Simulation summary

| Formula | Space group | System | Functional | Result |
|---|---|---|---|---|
| L12 Co3V | - | +3% biaxial strain in the (111) plane, other dimensions held | DFT-PBEsol | N(E) within ~0.2 eV of E_F 0.977 states/eV per atom; mean magnitude of the group velocity on the Fermi surface 2.503 10⁵ m/s; E(ε) − E(0) 36.93 meV per atom; average in-plane normal stress (+ tensile, − compressive) 17.73 GPa |
| TiAgF6 | Fm-3m | on the lattice of HfAgF6 | r2SCAN-L | N(E) within ~0.2 eV of E_F 0.728 states/eV per atom |
| In4Ag5Ni | C2/m | - | HSEsol | N(E) within ~0.2 eV of E_F 0.340 states/eV per atom |
| LiPt2La3Mg3 | P-62m | - | vdW-DF2 | N(E) within ~0.2 eV of E_F 0.735 states/eV per atom |